A Ga atom (neighbours O at 1.87, 1.87 and 1.87 Å; nearest metal Ga at 2.90 Å; 1.61 Å from the defect) with the most spin in its sphere at an O vacancy (charge +1; the missing O was bonded to 2 Ga and 1 Zn; nearest metals Ga at 1.6 Å, Ga at 2.0 Å, Zn at 2.3 Å, Zn at 3.5 Å and Ga at 3.6 Å) in amorphous phase of In-Ga-Zn-O with 1:1:2 cation stoichiometry was studied in HSE06 on r2SCAN geometries (remark: not checked against measurements; a learned potential made the glass; this method's Ga and In couplings were 30 to 70% too small in two measured radicals; the isotropic part lacks core polarization; this form is never the stable one in HSE06), where its ⁶⁹Ga Fermi-contact hyperfine constant equals 1829 MHz, its ⁶⁹Ga hyperfine tensor principal component with the smallest absolute value equals 1755 MHz, its principal value of A(⁶⁹Ga) with the second-largest magnitude equals 1757 MHz and its largest-magnitude principal component of the gallium-69 hyperfine interaction equals 1976 MHz. Within r2SCAN meta-GGA, a Ga atom (neighbours O at 1.81, 1.84, 1.90 and 1.95 Å; nearest metal Zn at 2.79 Å; 4.5 Å from the defect) at an O vacancy holding one H (charge 0; as H on metal; the missing O was bonded to 1 Ga and 3 Zn; nearest metals Ga at 1.8 Å, Zn at 2.1 Å, Zn at 2.2 Å, Zn at 3.0 Å and Ga at 3.3 Å) in amorphous Ga-Zn oxide (Ga:Zn = 1:2) (remark: not checked against measurements; a learned potential made the glass; this method's Ga and In couplings were 30 to 70% too small in two measured radicals; the isotropic part lacks core polarization; this form is never the stable one in HSE06) is found to have a ⁶⁹Ga Fermi-contact hyperfine constant of 48.1 MHz, a ⁶⁹Ga hyperfine tensor principal component with the smallest absolute value of 46.4 MHz, a principal value of A(⁶⁹Ga) with the second-largest magnitude of 46.7 MHz and a largest-magnitude principal component of the gallium-69 hyperfine interaction of 51.1 MHz. Within LAK on r2SCAN geometries, a Ga atom (neighbours O at 1.83, 1.85, 1.86 and 1.88 Å; nearest metal Ga at 2.94 Å; 3.86 Å from the defect) at an O vacancy holding two H (charge +1; as one H on metal and a hydroxyl; the missing O was bonded to 3 Ga; nearest metals Ga at 1.9 Å, Ga at 1.9 Å, Ga at 2.5 Å, Ga at 3.3 Å and Ga at 3.5 Å) in Ga2O3 (amorphous) (remark: not checked against measurements; a learned potential made the glass; the isotropic part lacks core polarization; this form is never the stable one in HSE06) is found to have a ⁶⁹Ga Fermi-contact hyperfine constant of 98.0 MHz, a ⁶⁹Ga hyperfine tensor principal component with the smallest absolute value of 94.0 MHz, a principal value of A(⁶⁹Ga) with the second-largest magnitude of 94.0 MHz and a largest-magnitude principal component of the gallium-69 hyperfine interaction of 105 MHz. A Ga atom (neighbours O at 1.80, 1.85, 1.88 and 1.97 Å; nearest metal Zn at 2.94 Å; 4.08 Å from the defect) at an O vacancy (charge +1; the missing O was bonded to 2 In, 1 Ga and 1 Zn; nearest metals Ga at 1.8 Å, Zn at 2.3 Å, In at 2.4 Å, In at 3.1 Å and Ga at 3.7 Å) in low-density a-InGaZnO4 (ρ = 5.24 g/cm³) was studied in LAK on r2SCAN geometries (remark: not checked against measurements; a learned potential made the glass; the isotropic part lacks core polarization; this form is never the stable one in HSE06), where its ⁶⁹Ga Fermi-contact hyperfine constant equals 77.5 MHz, its ⁶⁹Ga hyperfine tensor principal component with the smallest absolute value equals 72.1 MHz, its principal value of A(⁶⁹Ga) with the second-largest magnitude equals 73.0 MHz and its largest-magnitude principal component of the gallium-69 hyperfine interaction equals 87.2 MHz. Within LAK on r2SCAN geometries, a Ga atom (neighbours O at 1.89, 1.90 and 1.93 Å; nearest metal Ga at 2.88 Å; 1.68 Å from the defect) with the most spin in its sphere at an O vacancy (charge +1; the missing O was bonded to 2 Ga and 1 Zn; nearest metals Ga at 1.7 Å, Zn at 2.0 Å, Ga at 2.6 Å, Zn at 3.4 Å and Ga at 3.5 Å) in amorphous In-Ga-Zn oxide (In:Ga:Zn = 1:2:1) (remark: not checked against measurements; a learned potential made the glass; the isotropic part lacks core polarization; this form is never the stable one in HSE06) is found to have a ⁶⁹Ga Fermi-contact hyperfine constant of 3499 MHz, a ⁶⁹Ga hyperfine tensor principal component with the smallest absolute value of 3414 MHz, a principal value of A(⁶⁹Ga) with the second-largest magnitude of 3415 MHz and a largest-magnitude principal component of the gallium-69 hyperfine interaction of 3668 MHz. A Ga atom (neighbours O at 1.79, 1.83 and 1.89 Å; H at 1.65 Å; nearest metal Ga at 3.17 Å; 1.65 Å from the defect) at an O vacancy holding one H (charge 0; as H on metal; the missing O was bonded to 2 Ga and 1 Zn; nearest metals Ga at 1.7 Å, Ga at 2.0 Å, Zn at 2.2 Å, Ga at 3.3 Å and Ga at 3.3 Å) in amorphous phase of In-Ga-Zn-O with 1:4:1 cation stoichiometry was studied in LAK on r2SCAN geometries (remark: not checked against measurements; a learned potential made the glass; it may ionize in a larger cell; the isotropic part lacks core polarization; this form is never the stable one in HSE06), where its ⁶⁹Ga Fermi-contact hyperfine constant equals 705 MHz, its ⁶⁹Ga hyperfine tensor principal component with the smallest absolute value equals 668 MHz, its principal value of A(⁶⁹Ga) with the second-largest magnitude equals 671 MHz and its largest-magnitude principal component of the gallium-69 hyperfine interaction equals 777 MHz. Within HSE06 on r2SCAN geometries, a Ga atom (neighbours O at 1.82, 1.84 and 1.86 Å; nearest metal Ga at 2.77 Å; 1.89 Å from the defect) at an O vacancy (charge +1; the missing O was bonded to 2 Ga and 1 Zn; nearest metals Ga at 1.9 Å, Ga at 1.9 Å, Zn at 2.6 Å, Ga at 3.1 Å and Ga at 3.3 Å) in amorphous Ga-Zn-O with Ga:Zn = 5:1 (remark: not checked against measurements; a learned potential made the glass; this method's Ga and In couplings were 30 to 70% too small in two measured radicals; the isotropic part lacks core polarization; this form is never the stable one in HSE06) is found to have a ⁶⁹Ga Fermi-contact hyperfine constant of 776 MHz, a ⁶⁹Ga hyperfine tensor principal component with the smallest absolute value of 715 MHz, a principal value of A(⁶⁹Ga) with the second-largest magnitude of 720 MHz and a largest-magnitude principal component of the gallium-69 hyperfine interaction of 892 MHz. A Ga atom (neighbours O at 1.87, 1.91 and 1.95 Å; nearest metal Ga at 3.17 Å; 1.51 Å from the defect) with the most spin in its sphere at an O vacancy (charge +1; the missing O was bonded to 2 Ga and 1 Zn; nearest metals Ga at 1.5 Å, Zn at 2.3 Å, Ga at 2.4 Å, Ga at 3.0 Å and Ga at 3.1 Å) in amorphous Ga-Zn-O with Ga:Zn = 2:1 was studied in LAK on r2SCAN geometries (remark: not checked against measurements; a learned potential made the glass; the isotropic part lacks core polarization; this form is never the stable one in HSE06), where its ⁶⁹Ga Fermi-contact hyperfine constant equals 3253 MHz, its ⁶⁹Ga hyperfine tensor principal component with the smallest absolute value equals 3179 MHz, its principal value of A(⁶⁹Ga) with the second-largest magnitude equals 3180 MHz and its largest-magnitude principal component of the gallium-69 hyperfine interaction equals 3402 MHz. A Ga atom (neighbours O at 1.87, 1.89, 1.90 and 1.92 Å; nearest metal In at 3.06 Å; 1.97 Å from the defect) at an O vacancy (charge +1; the missing O was bonded to 1 In, 1 Ga and 1 Zn; nearest metals Zn at 1.7 Å, Ga at 2.0 Å, In at 2.2 Å, Ga at 2.8 Å and Zn at 3.5 Å) in amorphous phase of In-Ga-Zn-O with 2:1:1 cation stoichiometry was studied in LAK on r2SCAN geometries (remark: not checked against measurements; a learned potential made the glass; it may ionize in a larger cell; the isotropic part lacks core polarization; this form is never the stable one in HSE06), where its ⁶⁹Ga Fermi-contact hyperfine constant equals 57.0 MHz, its ⁶⁹Ga hyperfine tensor principal component with the smallest absolute value equals 48.0 MHz, its principal value of A(⁶⁹Ga) with the second-largest magnitude equals 49.0 MHz and its largest-magnitude principal component of the gallium-69 hyperfine interaction equals 74.0 MHz. Within LAK on r2SCAN geometries, a Ga atom (neighbours O at 1.83, 1.84, 1.85 and 1.89 Å; nearest metal Zn at 2.98 Å; 4.67 Å from the defect) at an O vacancy (charge +1; the missing O was bonded to 1 Ga and 2 Zn; nearest metals Ga at 1.7 Å, Zn at 2.0 Å, Zn at 2.1 Å, Zn at 2.9 Å and Zn at 3.8 Å) in amorphous Ga-Zn-O with Ga:Zn = 1:1 (remark: not checked against measurements; a learned potential made the glass; the isotropic part lacks core polarization; this form is never the stable one in HSE06) is found to have a ⁶⁹Ga Fermi-contact hyperfine constant of 36.7 MHz, a ⁶⁹Ga hyperfine tensor principal component with the smallest absolute value of 34.1 MHz, a principal value of A(⁶⁹Ga) with the second-largest magnitude of 34.4 MHz and a largest-magnitude principal component of the gallium-69 hyperfine interaction of 41.6 MHz. A Ga atom (neighbours O at 1.84, 1.85, 1.86 and 1.87 Å; nearest metal Ga at 3.07 Å; 4.65 Å from the defect) at an O vacancy (charge +1; the missing O was bonded to 1 In and 2 Ga; nearest metals Ga at 1.5 Å, Ga at 2.0 Å, In at 2.5 Å, Ga at 3.3 Å and Ga at 3.6 Å) in amorphous In-Ga oxide (In:Ga = 1:5) was studied in r2SCAN meta-GGA (remark: not checked against measurements; a learned potential made the glass; this method's Ga and In couplings were 30 to 70% too small in two measured radicals; the isotropic part lacks core polarization; this form is never the stable one in HSE06), where its ⁶⁹Ga Fermi-contact hyperfine constant equals 38.7 MHz, its ⁶⁹Ga hyperfine tensor principal component with the smallest absolute value equals 37.3 MHz, its principal value of A(⁶⁹Ga) with the second-largest magnitude equals 37.7 MHz and its largest-magnitude principal component of the gallium-69 hyperfine interaction equals 41.1 MHz. A Ga atom (neighbours O at 1.83, 1.84 and 1.89 Å; nearest metal Ga at 2.92 Å; 1.68 Å from the defect) with the most spin in its sphere at an O vacancy (charge +1; the missing O was bonded to 2 Ga and 1 Zn; nearest metals Ga at 1.7 Å, Ga at 1.7 Å, Zn at 2.6 Å, Ga at 3.3 Å and Zn at 3.5 Å) in amorphous phase of In-Ga-Zn-O with 1:3:2 cation stoichiometry was studied in LAK on r2SCAN geometries (remark: not checked against measurements; a learned potential made the glass; the isotropic part lacks core polarization; this form is never the stable one in HSE06), where its ⁶⁹Ga Fermi-contact hyperfine constant equals 2084 MHz, its ⁶⁹Ga hyperfine tensor principal component with the smallest absolute value equals 2005 MHz, its principal value of A(⁶⁹Ga) with the second-largest magnitude equals 2007 MHz and its largest-magnitude principal component of the gallium-69 hyperfine interaction equals 2241 MHz. Within r2SCAN meta-GGA, a Ga atom (neighbours O at 1.82, 1.85 and 1.87 Å; nearest metal In at 3.01 Å; 1.54 Å from the defect) with the most spin in its sphere at an O vacancy (charge +1; the missing O was bonded to 3 In and 1 Ga; nearest metals Ga at 1.5 Å, In at 1.9 Å, In at 2.3 Å, In at 2.9 Å and Ga at 3.7 Å) in amorphous phase of In-Ga-Zn-O with 3:2:1 cation stoichiometry (remark: not checked against measurements; a learned potential made the glass; this method's Ga and In couplings were 30 to 70% too small in two measured radicals; the isotropic part lacks core polarization; this form is never the stable one in HSE06) is found to have a ⁶⁹Ga Fermi-contact hyperfine constant of 899 MHz, a ⁶⁹Ga hyperfine tensor principal component with the smallest absolute value of 843 MHz, a principal value of A(⁶⁹Ga) with the second-largest magnitude of 848 MHz and a largest-magnitude principal component of the gallium-69 hyperfine interaction of 1006 MHz. A Ga atom (neighbours O at 1.82, 1.85 and 1.87 Å; nearest metal In at 3.10 Å; 1.72 Å from the defect) with the most spin in its sphere at an O vacancy (charge +1; the missing O was bonded to 1 In, 1 Ga and 1 Zn; nearest metals Ga at 1.7 Å, In at 2.3 Å, Zn at 2.4 Å, In at 2.9 Å and Zn at 3.2 Å) in amorphous phase of In-Ga-Zn-O with 4:2:3 cation stoichiometry was studied in HSE06 on r2SCAN geometries (remark: not checked against measurements; a learned potential made the glass; it may ionize in a larger cell; this method's Ga and In couplings were 30 to 70% too small in two measured radicals; the isotropic part lacks core polarization; this form is never the stable one in HSE06), where its ⁶⁹Ga Fermi-contact hyperfine constant equals 1738 MHz, its ⁶⁹Ga hyperfine tensor principal component with the smallest absolute value equals 1673 MHz, its principal value of A(⁶⁹Ga) with the second-largest magnitude equals 1677 MHz and its largest-magnitude principal component of the gallium-69 hyperfine interaction equals 1864 MHz. A Ga atom (neighbours O at 1.81, 1.88 and 1.89 Å; nearest metal Ga at 3.29 Å; 1.84 Å from the defect) with the most spin in its sphere at an O vacancy (charge +1; the missing O was bonded to 2 In and 2 Ga; nearest metals Ga at 1.8 Å, Ga at 2.2 Å, In at 2.5 Å, In at 2.6 Å and In at 3.6 Å) in amorphous In-Ga-O with In:Ga = 3:1 was studied in r2SCAN meta-GGA (remark: not checked against measurements; a learned potential made the glass; it may ionize in a larger cell; this method's Ga and In couplings were 30 to 70% too small in two measured radicals; the isotropic part lacks core polarization; this form is never the stable one in HSE06), where its ⁶⁹Ga Fermi-contact hyperfine constant equals 2249 MHz, its ⁶⁹Ga hyperfine tensor principal component with the smallest absolute value equals 2180 MHz, its principal value of A(⁶⁹Ga) with the second-largest magnitude equals 2182 MHz and its largest-magnitude principal component of the gallium-69 hyperfine interaction equals 2383 MHz. A Ga atom (neighbours O at 1.80, 1.85 and 1.89 Å; nearest metal Zn at 2.73 Å; 2.25 Å from the defect) with the most spin in its sphere at an O vacancy holding one H (charge 0; as H on metal; the missing O was bonded to 2 In, 1 Ga and 1 Zn; nearest metals Zn at 2.1 Å, In at 2.2 Å, In at 2.2 Å, Ga at 2.2 Å and Zn at 3.4 Å) in amorphous phase of In-Ga-Zn-O with 2:1:3 cation stoichiometry was studied in HSE06 on r2SCAN geometries (remark: not checked against measurements; a learned potential made the glass; this method's Ga and In couplings were 30 to 70% too small in two measured radicals; the isotropic part lacks core polarization; this form is never the stable one in HSE06), where its ⁶⁹Ga Fermi-contact hyperfine constant equals 996 MHz, its ⁶⁹Ga hyperfine tensor principal component with the smallest absolute value equals 934 MHz, its principal value of A(⁶⁹Ga) with the second-largest magnitude equals 937 MHz and its largest-magnitude principal component of the gallium-69 hyperfine interaction equals 1118 MHz. Within LAK on r2SCAN geometries, the metal with the most spin at an O vacancy (charge +1) in amorphous In-Ga-O with In:Ga = 1:1 (remark: not checked against measurements; a learned potential made the glass; the isotropic part lacks core polarization; such forms are almost never the stable ones; some sites may ionize in a larger cell; some sites aren't minima in HSE06) is found to have an isotropic ⁶⁹Ga hyperfine coupling (mean over 14 sites where that is Ga) of 1798 MHz, an isotropic ⁶⁹Ga hyperfine coupling (lowest of 14 sites where that is Ga) of 723 MHz, an isotropic ⁶⁹Ga hyperfine coupling (highest of 14 sites where that is Ga) of 3628 MHz, a scatter (1σ) of the isotropic ⁶⁹Ga hyperfine coupling (over 14 sites where that is Ga) of 829 MHz, an isotropic ⁶⁹Ga hyperfine coupling (mean over the 11 sites where it's bonded to 3 O) of 1908 MHz and an isotropic ⁶⁹Ga hyperfine coupling (mean over the 3 sites where it's bonded to 4 O) of 1399 MHz. A Ga atom (neighbours O at 1.83, 1.85 and 1.86 Å; nearest metal Ga at 3.10 Å; 1.73 Å from the defect) with the most spin in its sphere at an O vacancy (charge +1; the missing O was bonded to 2 In and 1 Ga; nearest metals Ga at 1.7 Å, In at 2.1 Å, In at 2.4 Å, Ga at 3.4 Å and Zn at 3.5 Å) in amorphous In-Ga-Zn oxide (In:Ga:Zn = 3:1:2) was studied in LAK on r2SCAN geometries (remark: not checked against measurements; a learned potential made the glass; the isotropic part lacks core polarization; this form is never the stable one in HSE06), where its ⁶⁹Ga Fermi-contact hyperfine constant equals 1802 MHz, its ⁶⁹Ga hyperfine tensor principal component with the smallest absolute value equals 1736 MHz, its principal value of A(⁶⁹Ga) with the second-largest magnitude equals 1739 MHz and its largest-magnitude principal component of the gallium-69 hyperfine interaction equals 1932 MHz. Within LAK on r2SCAN geometries, a Ga atom (neighbours O at 1.83, 1.90 and 1.91 Å; nearest metal Zn at 2.86 Å; 1.88 Å from the defect) with the most spin in its sphere at an O vacancy (charge +1; the missing O was bonded to 1 In and 2 Ga; nearest metals Ga at 1.7 Å, Ga at 1.9 Å, In at 2.6 Å, Ga at 3.1 Å and Zn at 3.4 Å) in amorphous phase of In-Ga-Zn-O with 2:1:2 cation stoichiometry (remark: not checked against measurements; a learned potential made the glass; the isotropic part lacks core polarization; this form is never the stable one in HSE06) is found to have a ⁶⁹Ga Fermi-contact hyperfine constant of 1105 MHz, a ⁶⁹Ga hyperfine tensor principal component with the smallest absolute value of 1042 MHz, a principal value of A(⁶⁹Ga) with the second-largest magnitude of 1047 MHz and a largest-magnitude principal component of the gallium-69 hyperfine interaction of 1226 MHz. Within LAK on r2SCAN geometries, a Ga atom (neighbours O at 1.85, 1.88, 1.92 and 2.02 Å; H at 1.85 Å; nearest metal Zn at 2.86 Å; 1.85 Å from the defect) at an O vacancy holding one H (charge 0; as H on metal; the missing O was bonded to 1 In, 1 Ga and 2 Zn; nearest metals Zn at 1.7 Å, Zn at 1.9 Å, Ga at 2.2 Å, In at 2.3 Å and Zn at 2.8 Å) in amorphous phase of In-Ga-Zn-O with 1:3:6 cation stoichiometry (remark: not checked against measurements; a learned potential made the glass; it may ionize in a larger cell; the isotropic part lacks core polarization; this form is never the stable one in HSE06) is found to have a ⁶⁹Ga Fermi-contact hyperfine constant of 212 MHz, a ⁶⁹Ga hyperfine tensor principal component with the smallest absolute value of 197 MHz, a principal value of A(⁶⁹Ga) with the second-largest magnitude of 198 MHz and a largest-magnitude principal component of the gallium-69 hyperfine interaction of 241 MHz.